DFT results

compound, symmetry, case, method, remark, result
Pd4Cu3As, I4/mmm, "neutral As vacancy, 32-atom cell", DFT-HSE06, -, density of states within about 0.4 eV of the Fermi level 0.251 states/eV per atom
Ti3Mo2 intermetallic, -, "film, in (0001) orientation,, t_film ≈ 9 Å, surface ∥ parent {111}_cubic, outermost Ti → Mn", DFT-PBEsol, -, work function 4.62 eV
tetragonal V5W4Cr intermetallic, P4/mmm, "(101) slab, film thickness 11.8 Å", r2SCAN+rVV10, -, work function 4.05 eV
rhombohedral CdPb3S2Se2, R-3m, "(10-10) slab, film thickness 6.0 Å", DFT-PBEsol, -, surface energy 0.45 J/m²
rhombohedral SrMg4AgZn2 intermetallic, R-3m, "Mg_i[0], supercell size: 32 atoms", DFT-PBEsol, -, largest shift of a host atom 0.769 Å
tetragonal Ti2Pt2Pd intermetallic, P4/mbm, "(100) slab, film thickness 7.3 Å", DFT-PBEsol, -, density of states within about 0.2 eV of the Fermi level 1.278 states/eV per atom
TaNb4Ga3, I4/mcm, -, PET-OMAD-S (machine-learned potential), -, shear modulus (Hill average) 87.33 GPa; Young's modulus (Hill average) 222.4 GPa; elastic constant C11 311.4 GPa; elastic constant C12 104.0 GPa; elastic constant C13 87.38 GPa; elastic constant C33 292.1 GPa
ScMnRh2, Fm-3m, "(110) surface, 4.4 Å film", DFT-HSE06, doubtful: it includes the strain energy of another functional's geometry, surface energy 1.86 J/m²
laurionite-type SrHOI, -, "(110) slab, film thickness 9.2 Å", mBEEF, -, ionization potential 6.28 eV
In3Ga3AlP7, R3m, "Cd substituting for In (site 3 of 3), 1 in 9", DFT-r2SCAN, -, lattice constant a 3.980 Å; lattice constant c 68.97 Å; mean distance from the doped site to its 4 nearest neighbours 2.511 Å; change in volume per atom -0.253 %
ThPo2Br2, C2/m, "(001) surface, 20.2 Å film", DFT-PBEsol, -, density of states within about 0.2 eV of the Fermi level 0.213 states/eV per atom
rhombohedral CaPdCuZn intermetallic, R3m, "Sr_Ca, substitution level 1/8", r2SCAN+SOC, doubtful: it includes the strain energy of another functional's geometry, substitution energy 0.07 eV
rhombohedral Ir3Zn2 intermetallic, R-3m, "(10-11) slab, film thickness 7.1 Å", optB88-vdW, doubtful: it includes the strain energy of another functional's geometry, surface energy 2.30 J/m²
NiF3, -, "(11-20) film, about 10 Å thick, with Cl for the outermost F", DFT-r2SCAN, -, net moment 0.38 μB per atom
BiSbSeTe2, -, "Sn_Sb in a sheet, substitution level 1/7", DFT-PBEsol, doubtful, ionization potential 4.89 eV
tetragonal europium ruthenium arsenide EuRu2As2, I4/mmm, -, DFT-PBEsol, -, volume 17.9 Å³ per atom
orthorhombic ZrGaAl intermetallic, Pnma, "Zr_i[0], supercell size: 24 atoms", DFT-r2SCAN, -, largest shift of a host atom 2.453 Å
monoclinic Ca3La3Pd4 intermetallic, C2, -, DFT-r2SCAN, -, lattice constant a 11.22 Å; lattice constant b 11.46 Å; lattice constant c 4.171 Å
monoclinic CaNb2O6 (calcium metaniobate), C2/m, "(010) slab, film thickness 7.6 Å", DFT-r2SCAN, -, ionization potential 6.87 eV
monoclinic molybdenum nitride Mo2N3, Cm, "(010) slab, film thickness 12.8 Å", vdW-DF2, doubtful, work function 4.71 eV
lithium zinc chloride LiZnCl3, -, "Vac_Cl[0] (4-fold site) in a sheet, supercell size: 40 atoms", DFT-PBEsol, doubtful, electron affinity 3.98 eV
ZnCdN12, P1, -, DFT-PBEsol, -, mean electron mass 1.15 electron masses
rhombohedral ordered YSc2.5In0.5N4, R3m, -, DFT-PBEsol, -, computed gap between filled and empty levels 0.162 eV
Zn2GeSi2O8, P-1, "neutral Si vacancy, 26-atom cell, from the pure elements", SevenNet-0 (machine-learned potential), -, defect formation energy 11.92 eV